{"formula": "hydroxylated wurtzite ZnO(0001), with 5.6 bridging OH per nm²", "case": "HfCl4 adsorbed, 1.08 nm² cell", "xc": "ωB97M-V//r2SCAN+rVV10", "remark": "not checked against measurements; includes a rearrangement of the surface; the polar slab has an unscreened field", "energy of molecular adsorption, with negative values meaning bound [eV]": -3.83}
{"formula": "bare (0001) face of ruthenium", "case": "RuO4 adsorbed on a full inhibitor layer of hexanethiol (bound by HexSH → C6H13S* + ½ H2; 5.7 per nm²), 1.57 nm² cell", "xc": "r2SCAN+rVV10", "remark": "not checked against measurements; the adsorbed precursor is ionized, so this holds only at about one per cell", "energy of molecular adsorption, with negative values meaning bound [eV]": -1.12}
{"formula": "clean C54-TiSi2(001)", "case": "bis(2,4-dimethylpentadienyl)ruthenium adsorbed, 1.57 nm² cell", "xc": "rev-vdW-DF2//r2SCAN+rVV10", "remark": "not checked against measurements; crowded by its periodic images; includes a rearrangement of the surface; the adsorbed molecule has a nearly broken bond; the slab has a lower form", "energy of molecular adsorption, with negative values meaning bound [eV]": -3.51}
{"formula": "amorphous SiO2 surface with an OH density of 4.1 nm⁻²", "case": "HfI4 adsorbed on a full inhibitor layer of bis(dimethylamino)dimethylsilane (bound by SiMe2(NMe2)2 + H* → SiC4H12N* + C2H7N; 2.1 per nm²), 1.45 nm² cell", "xc": "ωB97M-V//r2SCAN+rVV10", "remark": "not checked against measurements; one patch of a glass that a learned potential made; the slab has a lower form", "energy of molecular adsorption, with negative values meaning bound [eV]": -1.13}
{"formula": "Si0.5Ge0.5(100)-(2×1):H (1 H per dimer atom)", "case": "(dimethylamino)trimethylsilane adsorbed, 1.22 nm² cell", "xc": "ωB97M-V//r2SCAN+rVV10", "remark": "not checked against measurements; one random arrangement of the alloy", "energy of molecular adsorption, with negative values meaning bound [eV]": -0.54}
{"formula": "bare Mo(110)", "case": "RuO4 adsorbed, 1.12 nm² cell", "xc": "optB88-vdW//r2SCAN+rVV10", "remark": "not checked against measurements", "energy of molecular adsorption, with negative values meaning bound [eV]": -8.19}
{"formula": "amorphous Al2O3 surface with an OH density of 7.2 nm⁻²", "case": "trimethylaluminium adsorbed on a full inhibitor layer of bis(dimethylamino)dimethylsilane (bound by SiMe2(NMe2)2 + H* → SiC4H12N* + C2H7N; 1.8 per nm²), less one molecule per cell,, 1.11 nm² cell", "xc": "ωB97M-V//r2SCAN+rVV10", "remark": "not checked against measurements; includes a rearrangement of the surface; one patch of a glass that a learned potential made; the slab has a lower form", "energy of molecular adsorption, with negative values meaning bound [eV]": -1.78}
{"formula": "amorphous Si3N4 with 4.3 F and 4.3 NH per nm²", "case": "tricarbonyl(trimethylenemethane)ruthenium adsorbed, 1.16 nm² cell", "xc": "r2SCAN+rVV10", "remark": "not checked against measurements; one patch of a glass that a learned potential made; the slab has a lower form", "energy of molecular adsorption, with negative values meaning bound [eV]": -0.68}
{"formula": "hydroxylated m-ZrO2(-111) surface (4.5 bridging OH/nm²)", "case": "tricarbonyl(trimethylenemethane)ruthenium adsorbed on a full inhibitor layer of bis(dimethylamino)dimethylsilane (bound by SiMe2(NMe2)2 + H* → SiC4H12N* + C2H7N; 2.3 per nm²), less one molecule per cell,, 1.33 nm² cell", "xc": "rev-vdW-DF2//r2SCAN+rVV10", "remark": "not checked against measurements", "energy of molecular adsorption, with negative values meaning bound [eV]": -0.79}
{"formula": "bare (110) face of tungsten", "case": "bis(cyclopentadienyl)dimethylhafnium adsorbed on a full inhibitor layer of acetylacetone (enol) (bound by Hacac → C5H7O2* + ½ H2; 2.7 per nm²), 1.48 nm² cell", "xc": "r2SCAN+rVV10", "remark": "not checked against measurements", "energy of molecular adsorption, with negative values meaning bound [eV]": -0.68}
{"formula": "a-WO3 surface (4.1 OH nm⁻²) representing the native oxide of tungsten", "case": "tricarbonyl(trimethylenemethane)ruthenium adsorbed on a full inhibitor layer of trimethoxy(propyl)silane (bound by Si(nPr)(OMe)3 + H* → SiC5H13O2* + CH4O; 2.0 per nm²), 1.46 nm² cell", "xc": "rev-vdW-DF2//r2SCAN+rVV10", "remark": "not checked against measurements; one patch of a glass that a learned potential made", "energy of molecular adsorption, with negative values meaning bound [eV]": -0.49}
{"formula": "bare (110) face of copper", "case": "HfCl4 adsorbed, 1.08 nm² cell", "xc": "r2SCAN+rVV10", "energy of molecular adsorption, with negative values meaning bound [eV]": -2.57}
{"formula": "amorphous TiO2 surface with an OH density of 4.1 nm⁻²", "case": "TiCl4 adsorbed on a full inhibitor layer of bis(dimethylamino)dimethylsilane (bound by SiMe2(NMe2)2 + H* → SiC4H12N* + C2H7N; 2.0 per nm²), 1.46 nm² cell", "xc": "HSE06-D3(BJ)//r2SCAN+rVV10", "remark": "not checked against measurements; one patch of a glass that a learned potential made", "energy of molecular adsorption, with negative values meaning bound [eV]": -0.76}
{"formula": "amorphous Ta2O5 surface with an OH density of 4.7 nm⁻²", "case": "MoCl5 adsorbed on a full inhibitor layer of aniline (bound by aniline + OH* → C6H6N* + H2O; 3.9 per nm²), less one molecule per cell,, 1.27 nm² cell", "xc": "r2SCAN+rVV10", "remark": "not checked against measurements; one patch of a glass that a learned potential made; the adsorbed precursor is ionized, so this holds only at about one per cell; the slab has a lower form", "energy of molecular adsorption, with negative values meaning bound [eV]": -1.09}
{"formula": "clean TiN(100)", "case": "Mo(C6H6)2 adsorbed on a full inhibitor layer of aniline (bound by aniline → C6H6N* + ½ H2; 4.5 per nm²), 1.78 nm² cell", "xc": "optB88-vdW//r2SCAN+rVV10", "remark": "not checked against measurements; a structure isn't fully relaxed", "energy of molecular adsorption, with negative values meaning bound [eV]": -0.73}
{"formula": "amorphous MoO3 with 4.1 OH per nm² (a model of molybdenum's native oxide)", "case": "MoO2Cl2 adsorbed on a full inhibitor layer of butylphosphonic acid (bound by BuPO3H2 + OH* → PC4H10O3* + H2O; 3.4 per nm²), 1.46 nm² cell", "xc": "HSE06-D3(BJ)//r2SCAN+rVV10", "remark": "not checked against measurements; one patch of a glass that a learned potential made", "energy of molecular adsorption, with negative values meaning bound [eV]": -0.71}